DFT results

Formula, System, Theory, Remark, "Electron capture barrier Eb (classical, CCD, initial charge state q = +1) [eV]", "Marcus electron-capture barrier, q = +1 [eV]"
m-HfO2, "Te-for-O substitution, O site type: 3 × Hf at mean 2.08 Å, spin polarization 1 μB at q = +1 and 0 μB at q = 0", DFT-HSE06, "it has rearranged away from the named sites; one charge is never the lowest (negative U); such barriers missed their lab check, and real ones can be far lower", 0.77, 0.96